DFT results

We ran r2SCAN+D3(BJ) on CSe2 (space group Pbcn) (remark: doubtful) and found that its electron effective mass is 1.11 m_e.
We ran r2SCAN+D3(BJ) on C$_{4}$H$_{16}$B$_{5}$NO$_{11}$ (space group P1, no. 1) (ε$_{biax}$ = -1.5% in the (001) plane) and found that its electron effective mass is 0.71 m_e.
We ran HSE06 on InAl$_{6}$P$_{7}$ (space group R3m, no. 160) (uniaxial strain ε = -1% along [11-20]) and found that its cell volume per atom is 21.0 Å3/atom.
We ran HSE06 on SrAu3Ge (space group P4/nmm) and found that its mean density of states in a window of roughly ±0.2 eV centred on E$_{F}$ is 0.396 states/eV per atom.
When CrFeNi$_{6}$ (space group P4/mmm, no. 123) is calculated with MVS, the net spin moment is 1.20 μB per atom.
When AgPt$_{2}$CoAl$_{4}$ (space group Cmmm, no. 65) is calculated with HSE06, the computed electronic band gap is 0.00 eV.
We ran LDA on C12H10CuN12 (space group P-1) (+1.5% biaxial strain in the (001) plane) and found that its computed electronic band gap is 0.67 eV.
We ran MS-PBEl on Mn$_{3}$Fe$_{3}$PdNi (space group Cmcm, no. 63) and found that its net spin moment is 2.07 μB per atom.
When Pd$_{2}$AuAgSn$_{4}$ (space group P-3m1, no. 164) (uniaxial strain ε = +1.5% along [0001]) is calculated with PET-OMat-S (machine-learned potential), the total energy per atom referenced to zero strain is 0.714 meV atom⁻¹ and the uniaxial stress (tension positive) is 0.588 GPa.
When orthorhombic MgSnBi2 (space group Pmmn, #59) is calculated with HSE06, the computed electronic band gap is 0.00 eV.
When In3Ga3P2As4 (space group P3m1) (+2.4% biaxial strain in the (11-20) plane, other dimensions held) is calculated with PET-OMAD-S (machine-learned potential), the total energy per atom referenced to zero strain is 12.46 meV atom⁻¹ and the direction-averaged in-plane stress σ$_{ip}$ (positive for tension) is 3.206 GPa.
When titanium diselenide (space group R-3m, no. 166) is calculated with r2SCAN+D3(BJ), the mean density of states in a window of roughly ±0.2 eV centred on E$_{F}$ is 0.214 states/eV per atom and the mean carrier speed at the Fermi energy is 3.550 10⁵ m/s.